First-principles data

When Sr2Fe2O5 (Cc) is calculated with DFT (r2SCAN), the largest on-site spin moment is 3.990 μ_B. Measurements on Sr2Fe2O5 (Pnma) find an ordered moment of 4.5 μB (for Fe, 77 K).